Calculated properties

- Mo$_{3}$WP$_{4}$Br$_{4}$, two-dimensional crystal: DFT (PBEsol) (remark: doubtful: it includes the strain energy of another functional's geometry) energy of mixing from MoPBr and WPBr as such sheets -2.363 meV/atom
- MoW$_{3}$P$_{4}$Br$_{4}$, two-dimensional crystal: SevenNet-0+D3(BJ) (machine-learned potential) (remark: doubtful: the cell and its end members may not have kept one structure) energy of mixing from MoPBr and WPBr as such sheets -1.006 meV/atom